compound, case, functional, remark, result
a 5-atom Fe cluster on monolayer h-BN, lowest flat-lying form, r2SCAN+rVV10, -, shortest Fe-Fe distance within the cluster 2.28 Å; shortest distance to a surface N atom 2.09 Å; net Bader charge on the cluster 0.74 e; net Hirshfeld spin moment on the cluster 16.3 μB; adhesion energy against the free cluster frozen in this shape (positive if bound) 1.43 eV
"Fe_2 cluster on α-cristobalite SiO2(101) (2.4 OSiMe3/nm², 2.4 OH/nm²)", lowest in energy among the heaped or upright isomers, r2SCAN+rVV10, an atom lies within the surface, shortest Fe-Fe distance within the cluster 2.08 Å; shortest distance to a surface O atom 2.14 Å; net Bader charge on the cluster 0.26 e; net Hirshfeld spin moment on the cluster 6.0 μB; adhesion energy against the free cluster frozen in this shape (positive if bound) 1.05 eV